First-principles data

| compound | symmetry | functional | result |
|---|---|---|---|
| AcNaOBr2 | P4/nmm | r2SCAN+rVV10 | electron density of states mass 1.2 m_e; effective density of conduction states at 300 K 3.3e+19 per cm³; distance to the next conduction band 0.20 eV; hole mass 2.8 m_e; hole density of states mass 4.4 m_e; effective density of valence states at 300 K 2.3e+20 per cm³ |
| CoMgGd2O6 | R-3 | r2SCAN+U | electron density of states mass 9.5 m_e; effective density of conduction states at 300 K 7.4e+20 per cm³; distance to the next conduction band of its spin 0.42 eV; hole mass 1.6 m_e; hole density of states mass 2.1 m_e; effective density of valence states at 300 K 7.8e+19 per cm³ |
| AlSeBr7 | Pc | r2SCAN+rVV10 | electron density of states mass 6.3 m_e; effective density of conduction states at 300 K 4e+20 per cm³; distance to the next conduction band 0.00 eV; hole mass 5.7 m_e; hole density of states mass 9.2 m_e; effective density of valence states at 300 K 7e+20 per cm³ |
| AlGaO3 | R32 | r²SCAN | electron density of states mass 0.34 m_e; effective density of conduction states at 300 K 5e+18 per cm³; distance to the next conduction band 3.50 eV; hole mass 2.7 m_e; hole density of states mass 8.0 m_e; effective density of valence states at 300 K 5.7e+20 per cm³ |
| CsInBrCl | R3m | r2SCAN+rVV10 | electron density of states mass 0.42 m_e; effective density of conduction states at 300 K 6.9e+18 per cm³; distance to the next conduction band 1.53 eV; hole mass 6.8 m_e; hole density of states mass 12 m_e; effective density of valence states at 300 K 1.1e+21 per cm³ |
| MgH2P2O7 | C2/c | r²SCAN | electron density of states mass 0.50 m_e; effective density of conduction states at 300 K 8.7e+18 per cm³; distance to the next conduction band 1.78 eV; hole mass 6.2 m_e; hole density of states mass 16 m_e; effective density of valence states at 300 K 1.6e+21 per cm³ |
| C7H7Br | P21 | r2SCAN+rVV10 | electron density of states mass 4.7 m_e; effective density of conduction states at 300 K 2.6e+20 per cm³; distance to the next conduction band 0.00 eV; hole mass 1.4 m_e; hole density of states mass 3.9 m_e; effective density of valence states at 300 K 1.9e+20 per cm³ |
| Zn7P10 | Fdd2 | r²SCAN | electron density of states mass 0.83 m_e; effective density of conduction states at 300 K 1.9e+19 per cm³; distance to the next conduction band 0.04 eV; hole mass 1.1 m_e; hole density of states mass 1.8 m_e; effective density of valence states at 300 K 5.8e+19 per cm³ |
| RbPdInF6 | C2 | r²SCAN | electron density of states mass 33 m_e; effective density of conduction states at 300 K 4.8e+21 per cm³; distance to the next conduction band 1.51 eV; hole mass 32 m_e; hole density of states mass 16 m_e; effective density of valence states at 300 K 1.6e+21 per cm³ |
| Ra2NpCmO6 | C2/m | r²SCAN | electron density of states mass 5.2 m_e; effective density of conduction states at 300 K 2.9e+20 per cm³; distance to the next conduction band of its spin 0.02 eV; hole mass 10 m_e; hole density of states mass 7.8 m_e; effective density of valence states at 300 K 5.5e+20 per cm³ |
| IrSr3O6 | P1 | r²SCAN | electron density of states mass 12 m_e; effective density of conduction states at 300 K 1.1e+21 per cm³; distance to the next conduction band of its spin 0.00 eV; hole density of states mass 13 m_e; effective density of valence states at 300 K 1.1e+21 per cm³; distance to the next valence band of its spin 0.03 eV |
| CsTlBr3 | R-3 | r2SCAN+rVV10 | electron density of states mass 0.67 m_e; effective density of conduction states at 300 K 1.4e+19 per cm³; distance to the next conduction band 3.98 eV; hole mass 0.66 m_e; hole density of states mass 3.6 m_e; effective density of valence states at 300 K 1.7e+20 per cm³ |
| Ca4Sb3 | Pbam | r2SCAN+rVV10 | electron density of states mass 1.6 m_e; effective density of conduction states at 300 K 5.2e+19 per cm³; distance to the next conduction band 0.00 eV; hole mass 1.1 m_e; hole density of states mass 2.6 m_e; effective density of valence states at 300 K 1e+20 per cm³ |
| C13H17FO3S | P2_1 | r2SCAN+rVV10 | electron density of states mass 9.6 m_e; effective density of conduction states at 300 K 7.5e+20 per cm³; distance to the next conduction band 0.00 eV; hole mass 11 m_e; hole density of states mass 6.3 m_e; effective density of valence states at 300 K 4e+20 per cm³ |
| Np2HgBr6 | P-31m | r2SCAN+rVV10 | electron density of states mass 40 m_e; effective density of conduction states at 300 K 6.5e+21 per cm³; distance to the next conduction band of its spin 0.00 eV; hole mass 13 m_e; hole density of states mass 11 m_e; effective density of valence states at 300 K 9.4e+20 per cm³ |
| RhNiRbBr6 | P312 | r2SCAN+U+rVV10 | electron density of states mass 9.9 m_e; effective density of conduction states at 300 K 7.8e+20 per cm³; distance to the next conduction band of its spin 0.00 eV; distance to the conduction bottom of the other spin 0.02 eV; hole mass 12 m_e; hole density of states mass 12 m_e |
| NiTlCsF6 | Imma | r2SCAN+U | electron density of states mass 0.85 m_e; effective density of conduction states at 300 K 2e+19 per cm³; distance to the next conduction band of its spin 1.47 eV; hole mass 5.6 m_e; hole density of states mass 14 m_e; effective density of valence states at 300 K 1.2e+21 per cm³ |
| Na3Co2SbO6 | C2/m | r2SCAN+U | electron density of states mass 0.29 m_e; effective density of conduction states at 300 K 4e+18 per cm³; distance to the next conduction band of its spin 1.00 eV; distance to the conduction bottom of the other spin 0.13 eV; hole mass 14 m_e; hole density of states mass 14 m_e |
| KBr | Pm-3m | r2SCAN+rVV10 | electron density of states mass 0.34 m_e; effective density of conduction states at 300 K 5e+18 per cm³; distance to the next conduction band 1.35 eV; hole mass 1.1 m_e; hole density of states mass 3.8 m_e; effective density of valence states at 300 K 1.8e+20 per cm³ |
| Mo2Sr5N7 | P-1 | r²SCAN | electron density of states mass 2.0 m_e; effective density of conduction states at 300 K 6.9e+19 per cm³; distance to the next conduction band 0.12 eV; hole mass 8.7 m_e; hole density of states mass 6.4 m_e; effective density of valence states at 300 K 4.1e+20 per cm³ |
| FeCd2SbO6 | R3 | r2SCAN+U | electron density of states mass 0.28 m_e; effective density of conduction states at 300 K 3.8e+18 per cm³; distance to the next conduction band of its spin 0.90 eV; hole mass 5.7 m_e; hole density of states mass 7.5 m_e; effective density of valence states at 300 K 5.1e+20 per cm³ |
| RbAsSe3 | P2_1 | r2SCAN+rVV10 | electron density of states mass 0.84 m_e; effective density of conduction states at 300 K 1.9e+19 per cm³; distance to the next conduction band 0.30 eV; hole mass 1.5 m_e; hole density of states mass 2.5 m_e; effective density of valence states at 300 K 1e+20 per cm³ |
| NpIn2CdCl8 | P2/m | r2SCAN+rVV10 | electron density of states mass 15 m_e; effective density of conduction states at 300 K 1.5e+21 per cm³; distance to the next conduction band of its spin 0.00 eV; hole mass 2.2 m_e; hole density of states mass 2.8 m_e; effective density of valence states at 300 K 1.1e+20 per cm³ |
| PdCuCsF5 | Imma | r²SCAN | electron density of states mass 10 m_e; effective density of conduction states at 300 K 8e+20 per cm³; distance to the next conduction band of its spin 0.95 eV; hole mass 1.3 m_e; hole density of states mass 2.4 m_e; effective density of valence states at 300 K 9.1e+19 per cm³ |
| CsGeI2Br | Cm | r2SCAN+rVV10 | electron density of states mass 0.30 m_e; effective density of conduction states at 300 K 4.1e+18 per cm³; distance to the next conduction band 0.11 eV; hole mass 0.12 m_e; hole density of states mass 0.12 m_e; effective density of valence states at 300 K 1.1e+18 per cm³ |
| Cs3W2NCl10 | I4/mmm | r2SCAN+U+rVV10 | electron density of states mass 2.4 m_e; effective density of conduction states at 300 K 9.1e+19 per cm³; distance to the next conduction band of its spin 0.07 eV; hole density of states mass 16 m_e; effective density of valence states at 300 K 1.7e+21 per cm³; distance to the next valence band of its spin 0.00 eV |
| C16H14S4 | P2_1/c | r2SCAN+rVV10 | electron density of states mass 3.2 m_e; effective density of conduction states at 300 K 1.4e+20 per cm³; distance to the next conduction band 0.00 eV; hole mass 5.6 m_e; hole density of states mass 5.3 m_e; effective density of valence states at 300 K 3.1e+20 per cm³ |
| BiNa2Rb | Pmmn | r2SCAN+rVV10 | electron density of states mass 0.077 m_e; effective density of conduction states at 300 K 5.4e+17 per cm³; distance to the next conduction band 0.95 eV; hole mass 0.73 m_e; hole density of states mass 1.9 m_e; effective density of valence states at 300 K 6.4e+19 per cm³ |
| Cd(BF4)F | C2/c | r²SCAN | electron density of states mass 0.68 m_e; effective density of conduction states at 300 K 1.4e+19 per cm³; distance to the next conduction band 2.75 eV; hole mass 1.9 m_e; hole density of states mass 2.5 m_e; effective density of valence states at 300 K 1e+20 per cm³ |
| Ca3Ni3(AsO4)4 | P21/c | r2SCAN+U | electron density of states mass 14 m_e; effective density of conduction states at 300 K 1.3e+21 per cm³; distance to the next conduction band of its spin 0.00 eV; hole mass 28 m_e; hole density of states mass 13 m_e; effective density of valence states at 300 K 1.2e+21 per cm³ |
| C19H13CoNO5 | C2/c | r2SCAN+rVV10 | electron density of states mass 3.5 m_e; effective density of conduction states at 300 K 1.7e+20 per cm³; distance to the next conduction band of its spin 0.19 eV; hole mass 36 m_e; hole density of states mass 12 m_e; effective density of valence states at 300 K 1.1e+21 per cm³ |
| NaRbSe3 | Cmc2_1 | r2SCAN+rVV10 | electron density of states mass 1.4 m_e; effective density of conduction states at 300 K 4.2e+19 per cm³; distance to the next conduction band 0.52 eV; hole mass 2.6 m_e; hole density of states mass 4.7 m_e; effective density of valence states at 300 K 2.5e+20 per cm³ |